{"formula": "Y3ScCu4", "sg": "P4/mmm, No. 123", "case": "neutral missing Y atom, 2g site at (0, 0, 0.26), under Y-rich conditions", "xc": "r2SCAN meta-GGA", "unrelaxed formation energy E_f [eV]": 2.75, "total moment difference (final − initial) [Bohr magnetons]": 0.0}
{"formula": "CoFeRh4S8", "sg": "F-43m, No. 216", "case": "neutral missing S atom, lattice site 16e, (x, y, z) = (0.39, 0.39, 0.39), at the S-rich chemical potential", "xc": "r2SCAN meta-GGA", "unrelaxed formation energy E_f [eV]": 3.07, "total moment difference (final − initial) [Bohr magnetons]": 0.0}
{"formula": "CuO", "sg": "P4_2/mmc, No. 131", "case": "neutral missing O atom, O-rich limit", "xc": "r2SCAN meta-GGA", "unrelaxed formation energy E_f [eV]": 3.06, "total moment difference (final − initial) [Bohr magnetons]": 2}
{"formula": "LaNiP", "sg": "P63/mmc", "case": "neutral P vacancy, P-rich", "xc": "r2SCAN meta-GGA", "unrelaxed formation energy E_f [eV]": 4.69, "total moment difference (final − initial) [Bohr magnetons]": 0.0}
{"formula": "Sr6TaO8", "sg": "Fm-3m, No. 225", "case": "neutral missing O atom, lattice site 24e, (x, y, z) = (0.2, 0, 0), at the O-rich chemical potential", "xc": "r2SCAN meta-GGA", "unrelaxed formation energy E_f [eV]": 6.75, "total moment difference (final − initial) [Bohr magnetons]": -1.1}
{"formula": "ZnGa2O4", "sg": "Imma, No. 74", "case": "neutral missing Ga atom, lattice site 4a (0 0 0), μ_Ga at the Ga-rich limit", "xc": "r2SCAN meta-GGA", "unrelaxed formation energy E_f [eV]": 10.64}
{"formula": "CdSb-type ZnAs", "case": "neutral missing As atom, As-rich limit", "xc": "r2SCAN meta-GGA", "unrelaxed formation energy E_f [eV]": 3.16}
{"formula": "wadeite-type Rb2SnSi3O9", "case": "neutral missing O atom, 12i, frac. coords. 0.03 0.78 0.61, μ_O at the O-rich limit", "xc": "r2SCAN meta-GGA", "unrelaxed formation energy E_f [eV]": 5.93, "total moment difference (final − initial) [Bohr magnetons]": 0.0}
{"formula": "ordered Ga0.2Al0.8Sb", "sg": "Imm2, No. 44", "case": "neutral missing Al atom, 4d site (0, 0.4, 0.0), under Al-rich conditions", "xc": "r2SCAN+rVV10", "unrelaxed formation energy E_f [eV]": 3.28}
{"formula": "Ag2CdSnSe2S2", "sg": "Fmm2, No. 42", "case": "neutral missing S atom, S-rich limit", "xc": "r2SCAN+rVV10", "unrelaxed formation energy E_f [eV]": 2.79, "total moment difference (final − initial) [Bohr magnetons]": 0.0}
{"formula": "Zn4P6N12S", "sg": "I-43m, No. 217", "case": "neutral missing Zn atom, Zn-rich limit", "xc": "r2SCAN meta-GGA", "unrelaxed formation energy E_f [eV]": 6.16, "total moment difference (final − initial) [Bohr magnetons]": 2}
{"formula": "NaOsO3", "sg": "Pnma", "case": "neutral Os vacancy, Os-rich", "xc": "r2SCAN meta-GGA", "unrelaxed formation energy E_f [eV]": 6.92, "total moment difference (final − initial) [Bohr magnetons]": 2}
{"formula": "AgCuAl2S4", "sg": "I-42m, No. 121", "case": "neutral missing S atom, S-rich limit", "xc": "r2SCAN meta-GGA", "unrelaxed formation energy E_f [eV]": 4.46, "total moment difference (final − initial) [Bohr magnetons]": 0.0}
{"formula": "ScCuGe", "sg": "P-62m", "case": "neutral Cu vacancy, Cu-rich", "xc": "r2SCAN meta-GGA", "unrelaxed formation energy E_f [eV]": 1.27, "total moment difference (final − initial) [Bohr magnetons]": 0.0}
{"formula": "HgZn2Se3", "sg": "Cc, No. 9", "case": "neutral missing Se atom, lattice site 4a (0.14 0.09 0.4), μ_Se at the Se-rich limit", "xc": "r2SCAN+rVV10", "unrelaxed formation energy E_f [eV]": 3.53, "total moment difference (final − initial) [Bohr magnetons]": 0.0}
{"formula": "Sc2W3Si4", "sg": "Pnma", "case": "neutral Si vacancy, site 4c at 0.3 0.25 0.14, Si-rich", "xc": "r2SCAN meta-GGA", "unrelaxed formation energy E_f [eV]": 3.02, "total moment difference (final − initial) [Bohr magnetons]": 0.0}
{"formula": "LuBiO4", "sg": "C2/c", "case": "neutral O vacancy, site 8f at 0.18 0.28 0.67, O-rich", "xc": "r2SCAN meta-GGA", "unrelaxed formation energy E_f [eV]": 2.49, "total moment difference (final − initial) [Bohr magnetons]": 0.0}
{"formula": "BaSb2", "sg": "P2_1/m, No. 11", "case": "neutral missing Sb atom, lattice site 2e, (x, y, z) = (0.45, 0.25, 0.9), at the Sb-rich chemical potential", "xc": "r2SCAN+rVV10", "unrelaxed formation energy E_f [eV]": 1.20}
{"formula": "Ir2Zn11", "sg": "I-43m, No. 217", "case": "neutral missing Ir atom, Ir-rich limit", "xc": "r2SCAN meta-GGA", "unrelaxed formation energy E_f [eV]": 1.92, "total moment difference (final − initial) [Bohr magnetons]": 0.0}
{"formula": "Zn2SnO4", "sg": "P4122", "case": "neutral Sn vacancy, Sn-rich", "xc": "r2SCAN meta-GGA", "unrelaxed formation energy E_f [eV]": 11.76, "total moment difference (final − initial) [Bohr magnetons]": 2}
{"formula": "Y4C7", "sg": "P21/c", "case": "neutral Y vacancy, site 4e at 0.05 0.16 0.16, Y-rich", "xc": "r2SCAN meta-GGA", "unrelaxed formation energy E_f [eV]": 7.81}
{"formula": "Ca3Sc2Ge3O12 garnet", "case": "neutral missing O atom, O-rich limit", "xc": "r2SCAN meta-GGA", "unrelaxed formation energy E_f [eV]": 5.19, "total moment difference (final − initial) [Bohr magnetons]": 0.0}
{"formula": "ErSi", "sg": "Cmcm", "case": "neutral Er vacancy, Er-rich", "xc": "r2SCAN meta-GGA", "unrelaxed formation energy E_f [eV]": 3.58}
{"formula": "MoAl12", "sg": "Im-3, No. 204", "case": "neutral missing Al atom, Al-rich limit", "xc": "r2SCAN meta-GGA", "unrelaxed formation energy E_f [eV]": 1.92, "total moment difference (final − initial) [Bohr magnetons]": 0.0}
{"formula": "Sc2RuAl3", "sg": "P63/mmc", "case": "neutral Al vacancy, Al-rich", "xc": "r2SCAN meta-GGA", "unrelaxed formation energy E_f [eV]": 2.78, "total moment difference (final − initial) [Bohr magnetons]": -0.4}
{"formula": "ordered MgSe0.5S0.5", "sg": "R-3m, No. 166", "case": "neutral missing Mg atom, Mg-rich limit", "xc": "r2SCAN meta-GGA", "unrelaxed formation energy E_f [eV]": 5.41, "total moment difference (final − initial) [Bohr magnetons]": 0.0}
{"formula": "Ba2BiInSe5", "sg": "Cmc2_1, No. 36", "case": "neutral missing Bi atom, Bi-rich limit", "xc": "r2SCAN+rVV10", "unrelaxed formation energy E_f [eV]": 4.59, "total moment difference (final − initial) [Bohr magnetons]": 1}
{"formula": "Y2Fe17C3", "sg": "R-3m", "case": "neutral Fe vacancy, site 9d at 0.5 0 0.5, Fe-rich", "xc": "r2SCAN meta-GGA", "unrelaxed formation energy E_f [eV]": 2.37, "total moment difference (final − initial) [Bohr magnetons]": -2.4}
{"formula": "L12 Cu3Ag", "case": "neutral missing Ag atom, Ag-rich limit", "xc": "r2SCAN meta-GGA", "unrelaxed formation energy E_f [eV]": 1.28, "total moment difference (final − initial) [Bohr magnetons]": 0.0}
{"formula": "Zn4B6O13", "sg": "I-43m, No. 217", "case": "neutral missing Zn atom, Zn-rich limit", "xc": "r2SCAN meta-GGA", "unrelaxed formation energy E_f [eV]": 7.24, "total moment difference (final − initial) [Bohr magnetons]": 2}
{"formula": "SrNi5P3", "sg": "Cmcm, No. 63", "case": "neutral missing Sr atom, Sr-rich limit", "xc": "r2SCAN meta-GGA", "unrelaxed formation energy E_f [eV]": 3.46, "total moment difference (final − initial) [Bohr magnetons]": 0.0}
{"formula": "CaAg11Zn", "sg": "C2/m, No. 12", "case": "neutral missing Ag atom, Wyckoff position 8j (0.17, 0.18, 0.35), Ag-rich limit", "xc": "r2SCAN meta-GGA", "unrelaxed formation energy E_f [eV]": 0.74, "total moment difference (final − initial) [Bohr magnetons]": 0.0}